Computed values

* α-quartz SiO2(0001) with 9.7 F per nm², etch step (*O)SiF3 + CF2(g) → SiF3-CF2-*O (CF2 inserting into the Si-O back bond; once the site has reacted with 1 HF), 1.44 nm² cell: rev-vdW-DF2//r²SCAN+rVV10 (remark: not checked against measurements) adsorption energy before reaction (negative if bound) -0.20 eV, reaction energy (from the separated reactants to the product) -0.58 eV
* InGaZnO4 (P2/m, no. 10), (N_{O}–V_{In}) defect complex, ordered rows of Ga and Zn, defect charge +4, C1 point symmetry: PBEsol at r²SCAN's lattice (remark: the structure may be metastable in r2SCAN) mean distance from N to 2 O neighbours (for the defect's N) 1.238 Å